crystal & space group & theory & result & experiment \\
\hline
hexagonal yttrium hydroxide & - & r²SCAN & ρ 3.85 g/cm³; energy above the convex hull of competing phases -19 meV/atom; atomization energy per atom 4.91 eV per atom & density = 3.81 g/cm³ (hexagonal) \\
orthorhombic Ti-Nb compound Ti$_3$Nb & Cmcm, #63 & r²SCAN & ρ 5.55 g/cm³; energy above the convex hull of competing phases 59 meV/atom; atomization energy per atom 5.06 eV per atom; DOS at E$_F$ 1.24 per eV per atom & - \\
Cs2AgInCl6 double perovskite & Fm-3m & r2SCAN+rVV10 & ρ 4.11 g/cm³; energy above the convex hull of competing phases -20 meV/atom; atomization energy per atom 3.28 eV per atom & - \\
LiAgMgTe2 & Pmc21 & r2SCAN+rVV10 & ρ 4.89 g/cm³; atomization energy per atom 3.04 eV per atom & - \\